Calculated properties

NaCu2CoF6 (P1, triclinic)
functional: r2SCAN+U
Co local moment: 2.63 μ_B

VMn3Rh4 (Pmmm, orthorhombic)
functional: r2SCAN meta-GGA
V local moment: 0.19 μ_B

K3Zn2PtO6 (C2/m, monoclinic)
functional: r2SCAN meta-GGA
Pt local moment: 0.27 μ_B

C2H12F4N2O2V (P21, monoclinic)
functional: r2SCAN+U+rVV10
V local moment: 0.74 μ_B

Tl6MnCl8 (Fm-3m, cubic)
functional: r2SCAN+U+rVV10
Mn local moment: 4.53 μ_B

CuV3(PO4)4 (Pm, monoclinic)
functional: r2SCAN+U
Cu local moment: -0.71 μ_B

CsCuPuCl6 (C2, monoclinic)
functional: r2SCAN+rVV10
Cu local moment: -0.40 μ_B
Pu local moment: 4.33 μ_B

NiIr (R-3m, rhombohedral)
functional: r2SCAN meta-GGA
Ni local moment: 0.89 μ_B
Ir local moment: 0.45 μ_B

CuIrTeO6 (P-31c, trigonal)
functional: r2SCAN meta-GGA
Cu local moment: 0.63 μ_B
Ir local moment: 0.52 μ_B
O local moment: 0.10 μ_B

NiRh4Ir (C2/c)
functional: r2SCAN meta-GGA
Ni local moment: 0.93 μ_B
Ir local moment: 0.19 μ_B

Pu3Br3F5 (P-62m, hexagonal)
functional: r2SCAN+rVV10
Pu local moment: 4.69 μ_B

Li7CmO6 (P1, triclinic)
functional: r2SCAN meta-GGA
Cm magnetic moment: 4.97 μ_B

La2Ru3Al (P63/mmc)
functional: r2SCAN meta-GGA
La local moment: -0.09 μ_B
Ru local moment: 0.79 μ_B
Al local moment: -0.03 μ_B

Co2NiGe2 (Pmma, orthorhombic)
functional: r2SCAN meta-GGA
Ni local moment: 0.07 μ_B

kappa-phase Hf9Mo4Fe
functional: r2SCAN meta-GGA
Fe local moment: 0.95 μ_B

Y7RuBr12 (R-3, rhombohedral)
functional: r2SCAN+rVV10
Ru local moment: -0.10 μ_B

Rb2Cu3RhF12 (R-3m, rhombohedral)
functional: r2SCAN+U
Rh local moment: -0.58 μ_B

CeSeBr (P21/c, monoclinic)
functional: r2SCAN+rVV10
Ce local moment: 1.00 μ_B

K3Ce3MgS8 (R-3m)
functional: r2SCAN+rVV10
Ce local moment: 0.39 μ_B

SrCa3Pd (Pm-3m, cubic)
functional: r2SCAN meta-GGA
Sr local moment: 0.09 μ_B
Pd local moment: 0.05 μ_B

Ni5RuPt4 (P4/mmm, tetragonal)
functional: r2SCAN meta-GGA
Ru local moment: -0.12 μ_B

LiSrCeCl6 (P-31c, trigonal)
functional: r2SCAN+U
Ce local moment: 0.99 μ_B

Cr3TeI7 (P3m1, trigonal)
functional: r2SCAN+U+rVV10
Cr local moment: 3.27 μ_B
Te local moment: -0.34 μ_B

Sr2PuZrN4 (P2/m, monoclinic)
functional: r2SCAN meta-GGA
Pu local moment: 3.68 μ_B

Mn3Cr3Se8 (R-3m, rhombohedral)
functional: r2SCAN meta-GGA
Cr local moment: 3.06 μ_B

A-type Eu2O3
functional: r2SCAN meta-GGA
Eu local moment: 5.95 μ_B

V12CrGe3 (Pmmm, orthorhombic)
functional: r2SCAN meta-GGA
Cr local moment: -1.35 μ_B

Rb2LiU2S6 (C2/m)
functional: r2SCAN+rVV10
U local moment: 1.56 μ_B

Mn2Cm2O7 (Fd-3m, cubic)
functional: r2SCAN+U
Mn local moment: 2.89 μ_B
Cm magnetic moment: 6.17 μ_B

RbKReF6 (P-31c, trigonal)
functional: r2SCAN meta-GGA
Re local moment: 1.48 μ_B
F local moment: 0.07 μ_B

PaHIBr (R3m)
functional: r2SCAN+rVV10
Pa local moment: 1.18 μ_B
H local moment: 0.03 μ_B

Ti6VTe2 (P-62m, hexagonal)
functional: r2SCAN meta-GGA
V local moment: 0.87 μ_B